Calculated properties

* diamond cubic elemental silicon, complex formed by platinum at a substitutional site and sodium at an interstitial site, N↑ − N↓ equivalent to 1 μB at q = +2 and 0 μB at q = +1: HISS (remark: the spin is unsure; the pair isn't bound at some charges; the carrier changes its orbital on the way; such barriers missed their lab check, and real ones can be far lower) classical hole capture barrier at charge +1 from the configuration coordinate diagram 0.01 eV, ΔEb for h⁺ capture (Marcus), initial charge state +1 0.01 eV
* amorphous In-Zn oxide (In:Zn = 1:5), Zn atom (bonded to 4 O; 3.73 Å from the defect) at interstitial H (charge +1; as a hydroxyl; nearest metals Zn at 2.4 Å, Zn at 2.5 Å, Zn at 2.5 Å, Zn at 2.6 Å and Zn at 2.7 Å): LAK on r2SCAN geometries (remark: such values missed their lab check; a learned potential made the glass; includes a lasting rearrangement of the glass) ⁶⁷Zn NQCC (C_Q) 18.3 MHz
* zincblende gallium monoarsenide, carbon substituting for gallium, charge state +1, free-carrier scattering neglected, defect concentration 1 × 10²⁰ cm⁻³: r2SCAN + T-matrix and Boltzmann transport (remark: this method missed its lab check on dopants that give free carriers) lattice thermal conductivity at 300 K with defect scattering from the mass difference only 35.3 W m-1 K-1
* 4H-carborundum, carbon vacancy, C(k) site, total magnetization 0 μ_B (q = 0) and 1 μ_B (q = -1): HISS (remark: one charge is never the lowest (negative U); this method missed its lab check) (−/0) level relative to the valence band maximum 3.14 eV, (−/0) level's depth below the conduction band minimum 0.54 eV
* C at the Mo/TiN coincidence phase boundary, (110) plane of Mo against the N-terminated (111) plane of TiN, area per solute 0.98 nm², supercell with 14:13 surface cells, rotation angle 0.8°, in-plane strains in TiN of 0.2% and -2.7%: DFT-r2SCAN (remark: not checked against measurements; an idealized interface, with no sites tried inside the TiN; the fracture surfaces are metastable) E_seg,FS (interstitial site in bulk Mo, solute on the Mo fracture surface, negative if favourable) -2.41 eV
* hexagonal wurtzite Al₀.₆₇Sc₀.₃₃N with a cation-site Mg fraction of 2.08% and an anion-site O fraction of 2.08%, zero external stress, random alloy modelled by one Al₃₁Sc₁₆MgN₄₇O SQS, no domain walls: DFT-r2SCAN (remark: the same calculation in r2SCAN+rVV10 missed its lab check) d33 23.2 pm/V, d31 -8.4 pm/V, d15 -2.2 pm/V, effective piezoelectric coefficient d33,f of a clamped film along c 12.43 pm/V
* clean NiAl(110) surface, As atom (bonded to 3 H, and to Ni of the surface) of intact adsorbed AsH3, surface coverage 1.08 nm⁻²: r2SCAN+rVV10 (remark: at best metastable, as a reacted form is lower) As-H bond distance 1.51 angstrom, As(adsorbate)-Ni(surface) bond distance 2.30 angstrom, perpendicular height above the outermost heavy atom of the adsorbate-free substrate 2.3 angstrom
* amorphous In-Ga-Zn oxide (In:Ga:Zn = 2:1:1), O atom (bonded to 1 In, 1 Ga and 1 Zn; 3.27 Å from the defect) at interstitial H (charge -1; as H on metal; nearest metals Ga at 1.6 Å, In at 2.1 Å, Ga at 2.9 Å, Ga at 3.3 Å and Ga at 3.7 Å): HSE06 on r2SCAN geometries (remark: such values missed their lab check; a learned potential made the glass; usually not the lowest form at this charge; includes a lasting rearrangement of the glass) C_Q (e²qQ/h) of ¹⁷O 6.18 MHz
* bare W(110) surface, reaction MoCl5 → MoCl5* (between the inhibitors) at a full inhibitor layer of hexanethiol (bound by HexSH → C6H13S* + ½ H2; 6.1 per nm²), less one molecule per cell,, 1.48 nm² of surface per supercell: rev-vdW-DF2//r2SCAN+rVV10 (remark: not checked against measurements; the inhibitors move aside, over an unknown barrier; the reference layer relaxed to a lower form) adsorbed-product state energy with respect to the isolated reactants -3.42 eV
* α-cristobalite SiO₂(101) surface with 4.9 single silanol groups per nm², O atom (in BCl3HHfO2; bonded to H, B and Hf) of the adsorbed product of the step B-O-H* + HfCl4 → B-O-HfCl3* + HCl (earlier: BCl3 binds at O-H and loses Cl as HCl, then H2O replaces the grafted group's Cl with OH, releasing HCl (twice)), surface coverage 0.61 nm⁻²: r2SCAN on r2SCAN+rVV10 geometries (remark: the product may have lower forms) atoms-in-molecules (AIM) charge on O in the ground state -1.44 e, final-state partial charge on O from Bader analysis, including the charge of the core hole -0.89 e, number of electrons gained by the adsorbate on core-hole formation from Bader analysis, which overestimates the charge transfer 0.12
* electron-impact cracking of AlCl(OH) gas to AlCl⁺ + OH + 2e⁻: B2GP-PLYP-D3(BJ)//ωB97X-D3(BJ) (remark: not checked against measurements) 0 K thermochemical threshold energy 12.56 eV
* Si-terminated bare CoSi₂(111) surface (outermost trilayer Si-Co-Si), C atom (in C2H8NSi; bonded to 3 H and N; one of 2 alike) of reacted SiH3(NMe2) (split into C2H8NSi (on Co and Si) and H (on Co and Si)), surface coverage 0.91 nm⁻²: PBEsol ΔSCF on r2SCAN+rVV10 geometries (remark: not checked against measurements; other products may be lower) core-level C 1s binding-energy shift (relative to C bonded to 3 H and N in gaseous SiH3(NMe2), after adding the adsorbate-free surface's work function) -0.74 eV